DFT results

formula & space group & system & theory & remark & result & experimental value \\
\hline
Mg7S3Se2Te2 & Imm2 & - & GGA-PBE & - & computed band gap 1.86 eV & - \\
Ge5 Sn1 & P3m1 & - & GGA-PBEsol & - & volume 24.8 Å³ per atom & - \\
Mn6ZnGeC2 & P4/mmm & +0.5% uniaxial strain along [001] & LDA & - & volume 10.4 Å³ per atom & - \\
TiSnSe4 & P2/m & at 4 GPa & GGA-PBE & - & computed band gap 0.00 eV & - \\
S8 Sn3 Zr1 & R$\bar{3}$m & +1.5% biaxial (0001) strain at constant perpendicular cell length & r²SCAN & - & hole mass (harmonic mean over directions) 1.025 m_e; energy relative to the unstrained cell 3.593 meV/atom; mean in-plane stress, positive in tension 1.550 GPa & - \\
Al1 In1 Mg1 O4 & Imma & +1% strain applied along the [001] axis & GGA-PBEsol & - & lattice constant a 5.906 Å; lattice constant b 6.104 Å; lattice constant c 8.701 Å; density 4.873 g/cm³; mean distance to the nearest neighbour 1.980 Å; shortest distance from Al to its first shell of neighbours 1.927 Å & - \\
zinc-blende indium(III) antimonide & F$\bar{4}$3m & - & B3LYP & doubtful: the run may have ended in a false, metastable or unconverged electronic or spin state & computed band gap 0.00 eV & band gap = 0.18 eV (zincblende, 298 K) \\
molybdenum ditelluride (MoTe$_2$) & Pa$\bar{3}$ & 1.5 GPa & r²SCAN & - & density of states within about 0.4 eV of the Fermi level 0.292 states/eV per atom; spin polarisation near the Fermi level -85.82 %; largest spin moment on one atom 2.033 μB & - \\